First-principles data

crystal & space group & system & functional & remark & result \\
\hline
Pt$_2$CuAl$_5$ & Pm, no. 6 & biaxially strained by -1.5% in the (010) plane & r²SCAN & - & DOS near E$_F$ (about ±0.2 eV) 0.270 states/eV per atom; strain energy E$_s$ 1.233 meV per atom; average in-plane normal stress (+ tensile, − compressive) -1.334 GPa \\
ZrTe & P$\bar{6}$m2, no. 187 & biaxially strained by +0.75% in the (0001) plane & LDA & doubtful & DOS near E$_F$ (about ±0.2 eV) 0.158 states/eV per atom \\
MgCdHgTe$_3$ & P3m1, no. 156 & - & PBEsol & - & Θ$_D$ (elastic) 154.8 K \\
ordered Zn$_{0.5}$Cd$_{0.5}$Te & P$\bar{4}$m2, no. 115 & biaxially strained by +1.2% in the (001) plane & PBEsol+D3(BJ)+U & without LO-TO splitting & ω$_{max}$(Γ) 182 cm⁻¹ \\
ordered Mg$_{0.75}$Cd$_{0.25}$O & Pm$\bar{3}$m, no. 221 & biaxially strained by +2% in the (001) plane & GLLB-SC & - & computed E$_{gap}$ 2.67 eV \\
Ir & P6$_3$/mmc, no. 194 & - & MEAM (force field) & - & energy relative to the face-centred cubic (fcc) structure 20.07 meV per atom \\
CuAgBr$_2$ & P$\bar{4}$m2, no. 115 & - & PBE & doubtful: it includes the strain energy of another functional's geometry & formation energy -0.34 eV per atom \\
GeTiO$_3$ & R$\bar{3}$, no. 148 & - & PBEsol & - & atomic volume 14.0 A^3/atom \\
NbTiSi$_4$ & F222, no. 22 & - & PBEsol & - & DOS near E$_F$ (about ±0.2 eV) 0.257 states/eV per atom \\
HfZr2Se6 & Immm & - & MACE-MPA-0 (machine-learned potential) & - & atomic volume 23.2 A^3/atom \\
SrAl$_2$Si$_2$ & P$\bar{3}$m1, no. 164 & - & PBE & - & DOS near E$_F$ (about ±0.2 eV) 0.135 states/eV per atom \\
beta-LiAlH$_4$ & - & +2% [001] uniaxial strain & GW (G0W0@PBEsol) & - & computed E$_{gap}$ 5.54 eV \\
Ru$_3$Co$_2$Cu & Pm, no. 6 & - & PBE & - & a 4.481 Å; lattice parameter b 2.633 Å; unit cell dimension c 6.424 Å; crystal density 10.62 g cm⁻³; average nearest-neighbor distance ⟨d$_{NN}$⟩ 2.523 Å; conventional-cell β 90.30 degrees \\
Co$_2$GeS$_2$Se & P2$_1$, no. 4 & biaxially strained by +1.2% in the (010) plane & PBEsol & - & d$_{max}$ from Se to its first coordination shell 2.401 Å; lattice strain perpendicular to the (010) planes -0.423 % \\
AlBN$_2$ & - & sheet & HSE06@PBE & - & ionization potential (IP) 6.28 eV \\
SnSiO4 & Cmmm & - & PET-MAD-S 1.6 (machine-learned potential) & - & atomic volume 9.9 A^3/atom \\
face-centered cubic Hf & - & - & r²SCAN & - & DOS near E$_F$ (about ±0.2 eV) 1.361 states/eV per atom; average band velocity magnitude at E$_F$ 4.502 10⁵ m/s \\
Mn$_6$GaSn & P$\bar{6}$m2, no. 187 & - & revPBE & - & net magnetization 1.16 μ_B/atom \\
Zn$_3$SSe$_2$ & Cmc2$_1$, no. 36 & (100)-plane biaxial strain: -4.5%, cell clamped out of plane & r²SCAN & - & hole effective mass (harmonic mean over directions) 0.381 m_0; strain energy E$_s$ 50.21 meV per atom; average in-plane normal stress (+ tensile, − compressive) -8.830 GPa \\
HfWCSi & R3m, no. 160 & - & r²SCAN+rVV10 & - & DOS near E$_F$ (about ±0.2 eV) 0.252 states/eV per atom; average band velocity magnitude at E$_F$ 3.686 10⁵ m/s \\
AlB$_3$N$_4$ & R3m, no. 160 & 3 GPa & PBE & doubtful & hole effective mass (harmonic mean over directions) 0.920 m_0 \\
CuAlCr$_4$S$_8$ & F$\bar{4}$3m, no. 216 & - & PBEsol & doubtful & DOS near E$_F$ (about ±0.4 eV) 0.136 states/eV per atom; spin polarization ratio near the Fermi energy 27.92 % \\
CaFeF$_4$ & I4/mcm, no. 140 & biaxially strained by +2.4% in the (001) plane & MACE-MPA-0 (machine-learned potential) & - & strain energy E$_s$ 5.519 meV per atom; average in-plane normal stress (+ tensile, − compressive) 2.651 GPa \\
NbVN$_2$ & P$\bar{6}$, no. 174 & biaxially strained by -1.5% in the (0001) plane & PET-OMat-S (machine-learned potential) & - & strain energy E$_s$ 10.21 meV per atom; average in-plane normal stress (+ tensile, − compressive) -11.36 GPa \\